r2SCAN with spin–orbit coupling run on LaMnAlGe2 (space group I-4m2) finished: magnetocrystalline anisotropy energy per unit volume = -0.088 MJ/m³, magnetic anisotropy energy (MAE) = -0.054 meV per magnetic atom
r2SCAN with spin–orbit coupling run on GaPtNi6 (space group P-6m2) finished: magnetocrystalline anisotropy energy per unit volume = -0.89 MJ/m³, magnetic anisotropy energy (MAE) = -0.073 meV per magnetic atom